DFT results

Al3Ga3As5Sb in P3m1 by hybrid DFT (HSE06) -> calculated smallest direct gap 0.515 eV
WSSe in Cm, (100) plane strained biaxially by +1.6% by DFT (LDA) -> hole mass (harmonic mean over directions) 0.666 m_e